Computed values

At the LAK level, orthorhombic Ga2In2N3As (Pmm2) (remark: doubtful: it includes the strain energy of another functional's geometry) shows an E_form of -0.20 eV per atom.